Computed values

* rhombohedral Al2InScO6 (#146), (11-20) in-plane biaxial strain of +1%: PBEsol E_strain 1.942 meV per atom, direction-averaged in-plane stress σ_ip (positive for tension) 3.085 GPa
* trigonal TiSnS2Se2 (#156), (0001)-plane biaxial strain: +1%, cell clamped out of plane: LDA E_strain 1.751 meV per atom, direction-averaged in-plane stress σ_ip (positive for tension) 1.566 GPa
* 10H-SiC (P3m1), +2.4% uniaxial strain along [1-100]: GFN1-xTB (tight binding) E_strain 6.986 meV per atom, σ_uniaxial (tensile > 0) 8.245 GPa
* In6AlP4As3 (R3m), +1% uniaxial strain along [0001], other dimensions held: GFN1-xTB (tight binding) E_strain 0.854 meV per atom, σ_uniaxial (tensile > 0) 1.035 GPa
* GaAl2B2N5 (Cm), +1% uniaxial strain along [001]: PBEsol E_strain 0.873 meV per atom, σ_uniaxial (tensile > 0) 3.406 GPa
* trigonal Al2Ga3InN6 (#156), (0001) in-plane biaxial strain of +1.5%: PET-OMAD-S (machine-learned potential) E_strain 5.897 meV per atom, direction-averaged in-plane stress σ_ip (positive for tension) 5.223 GPa
* InGaAl2P4 (R3m), -0.75% uniaxial strain along [0001]: GFN1-xTB (tight binding) E_strain 0.450 meV per atom, σ_uniaxial (tensile > 0) -0.854 GPa
* monoclinic ZrO2 (P21/c), +1% uniaxial strain along [001]: SevenNet-0 (machine-learned potential) E_strain 0.618 meV per atom, σ_uniaxial (tensile > 0) 1.650 GPa